Computed values

compound; method; remark; shortest bond from adsorbate I to surface Ti [Å]; shortest bond from adsorbate Si to surface Ti [Å]; shortest bond from adsorbate H to surface Ti [Å]; longest I-Si bond length within the adsorbate [Å]; longest Si-H bond length within the adsorbate [Å]
adsorbed SiH₂I₂ on Si/Ti-terminated Ti₅Si₃(0001); rev-vdW-DF2; "the program warned about an electronic state; an adsorbate has partly split; some starts fell apart, so it may be short-lived"; 2.74; 2.49; 1.85; 3.10; 1.63